Calculated properties

bare Cu(111), ordered monolayer of the alkyne C12H5F17 (R-C≡CH → RCC* + ½ H2, R = 1H,1H,2H,2H-perfluorodecyl), 3.64 molecules per nm², 2 per cell / rev-vdW-DF2 (remark: this kind of calculation missed its lab check; such changes were mostly too negative) / work function change upon coating -0.11 eV
α-Al2O3(0001) hydroxylated to 15.3 bridge-bonded OH per nm², ordered monolayer of the aminosilane C8H21NSi (O-H* + R-SiMe2(NMe2) → O-SiMe2R* + HNMe2, R = butyl), 2-molecule cell, 2.04 molecules/nm² / optB88-vdW on rev-vdW-DF2 geometries (remark: this kind of calculation missed its lab check; such changes were mostly too negative) / ΔΦ (vacuum level shift, no band bending) 0.33 eV
clean Cu2O(111) surface, ordered monolayer of the carboxylic acid C11H5F17O2 (R-COOH → RCOO* + H*, R = 1H,1H,2H,2H-perfluorodecyl, H* on a surface anion), 2-molecule cell, 2.15 molecules/nm² / r2SCAN+rVV10 on rev-vdW-DF2 geometries (remark: this kind of calculation missed its lab check; such changes were mostly too negative; a non-stoichiometric surface may be more stable; protons moved, so the layer isn't quite the equation's product; includes a rearrangement of the surface) / ΔΦ (vacuum level shift, no band bending) 0.01 eV
clean (001) surface of monoclinic HfO2, ordered monolayer of the phosphonic acid C4H11O3P (R-PO(OH)2 → RPO3H* + H*, R = butyl, H* on a surface anion), 2-molecule cell, 2.53 molecules/nm² / optB88-vdW on rev-vdW-DF2 geometries (remark: this kind of calculation missed its lab check; such changes were mostly too negative; protons moved, so the layer isn't quite the equation's product; includes a rearrangement of the surface) / ΔΦ (vacuum level shift, no band bending) -2.19 eV
bare TiN(100), ordered monolayer of the thiol C18H38S (R-SH → RS* + ½ H2, R = octadecyl), 3.74 molecules per nm², 1 per cell / optB88-vdW on rev-vdW-DF2 geometries (remark: this kind of calculation missed its lab check; such changes were mostly too negative; noisy by about 0.05 eV) / work function change upon coating 1.38 eV
bare anatase TiO2(101), ordered monolayer of the thiol C12H10S (R-SH → RS* + H*, R = biphenyl-4-yl, H* on a surface anion), 3.45 molecules per nm², 2 per cell / optB88-vdW on rev-vdW-DF2 geometries (remark: this kind of calculation missed its lab check; such changes were mostly too negative; protons moved, so the layer isn't quite the equation's product) / ΔΦ (vacuum level shift, no band bending) -0.92 eV
bare W(110), ordered monolayer of the alkyne C12H5F17 (R-C≡CH → RCC* + ½ H2, R = 1H,1H,2H,2H-perfluorodecyl), 2.36 molecules per nm², 1 per cell / rev-vdW-DF2 (remark: this kind of calculation missed its lab check; such changes were mostly too negative) / work function change upon coating -0.07 eV
bare Rh(111), ordered monolayer of the thiol C4H10S (R-SH → RS* + ½ H2, R = butyl), 4.6 molecules per nm², 2 per cell / r2SCAN+rVV10 on rev-vdW-DF2 geometries (remark: this kind of calculation missed its lab check; such changes were mostly too negative) / work function change upon coating -1.67 eV